First-principles data

Calculations on a Ga atom (bonded to 5 O; 3.67 Å from the defect) at an O vacancy (charge 0; the missing O was bonded to 3 Ga; nearest metals Ga at 1.5 Å, Ga at 2.0 Å, Ga at 2.1 Å, In at 3.5 Å and Ga at 3.7 Å) in amorphous In-Ga oxide (In:Ga = 1:5) with r2SCAN meta-GGA (remark: not checked against measurements; a learned potential made the glass; with the core hole its sign may differ) yield an initial-state Ga 1s core-level shift (CLS) from the mean Ga binding energy in the defect-free film of -0.36 eV and an initial-state gallium 1s core-electron binding energy minus that of the same atom without the defect of -0.04 eV.

With r2SCAN+rVV10, we obtain for t-phase (P42/nmc) Hf₀.₅Zr₀.₅O₂ with La and Gd dopants on 6.25% and 6.25% of the cation sites and compensating vacancies on 3.12% of the O sublattice (relaxed lattice parameters and positions (zero stress), one Hf₁₄Zr₁₄La₂Gd₂O₆₂ SQS, no configurational averaging) (remark: not checked against measurements) a minimum pseudocubic lattice parameter of 5.131 angstrom, a median of the three pseudocubic lattice parameters of 5.132 angstrom and a maximum pseudocubic lattice parameter of 5.180 angstrom.

With r2SCAN+rVV10, we obtain for perovskite (SrTiO₃)_8 containing 4 substitutional Ca at Sr positions (model: one quasi-random cell, film orientation: (111), biaxial strain: -2%, space group: P1) (remark: not checked against measurements) a maximum O displacement from the ideal position of 0.41 angstrom.

Calculations on substitutional N on an O site near the amorphous Al₂O₃/amorphous InGaZn₄O₇ interface (interface 1, depth 2.2 Å into a-InGaZn₄O₇, 4 zinc neighbors) with HSE06 hybrid DFT (remark: one site in one model) yield a net magnetic moment (spin only) in charge state 0 of 1 μ_B, a shortest bond length of the N atom, to Zn, charge state 0 of 1.931 angstrom, a partial charge of the nitrogen atom from intrinsic atomic orbitals, charge state 0 of -1.39 e and a largest atomic Hirshfeld spin population, on N, charge state 0 of 0.69 μ_B.

With rev-vdW-DF2, we obtain for the transition state for F diffusion into Rh(111) (the most weakly bound atom of an adsorbed layer of 5.3 F atoms/nm² (3 per cell), with the others left on the surface, between its most stable site on the surface and that 2.15 to 4.3 Å deep) a greatest distance moved by a host atom under the combined influence of the cell's F atoms of 1.38 angstrom and an elastic energy stored in the cell's host lattice by all its fluorine atoms of 5.18 eV.

Calculations on a Zn atom (bonded to 4 O at 1.86 to 2.05 Å) in amorphous 2:3:1 indium-gallium-zinc oxide (pristine, quenched model 5) with r2SCAN meta-GGA (remark: such values missed their lab check; a learned potential made the glass) yield a QCC C_Q for Zn-67 of 26.5 MHz and a quadrupolar asymmetry of 0.67.

With ωB97M-V/SMD//B3LYP-D4, we obtain for hydrolytic cleavage of the tantalum–oxygen bond of the Ta₂O₅ model compound TaO(OH)₂-OTaO(OH)₂ by H2O in an aqueous medium (model with 3 extra explicit waters, bond hydrolysis in pure water) (remark: this method missed its lab check; the metal has fewer neighbors than in many solids, so may react far more easily than its film; the metal may hold too few waters; ωB97M-V's barriers on metals are below measured ones; forms with a further bridge, which can be much lower, were left out) a gas-phase electronic component of the free-energy barrier at 25 °C of 98.4 kJ/mol, an implicit solvation term in ΔG‡ (25 °C) of -41.0 kJ/mol, a ZPE correction to the activation free energy at 25 °C of -2.6 kJ/mol, a thermal enthalpy term in the activation free energy at 25 °C of -2.5 kJ/mol and an entropy term (-TΔS) of the free energy barrier at 25 °C of 3.7 kJ/mol.

With DD-PBE0 on HSE06 geometries, we obtain for Ag on the Hf site in HfZrO₄ (No. 7) (polar orthorhombic phase, Hf and Zr in alternate (001) planes, charge +1, spin 1, about C1 symmetry, nucleus: Zr with 7 O at 2.02 to 2.26 Å, 4.37 Å from the atom with the most spin) (remark: not checked against measurements; a lower, rearranged state exists) a ⁹¹Zr quadrupole coupling constant C_Q of -36.8 MHz.